Al₅Ga₃Te₃Se₃S₂ (Pm) was studied in DFT (r2SCAN) (remark: doubtful: it includes the strain energy of another functional's geometry), where its formation energy referenced to the Pm phases of Ga₈Te₃Se₃S₂ and Al₈Te₃Se₃S₂ equals -19.50 meV atom⁻¹.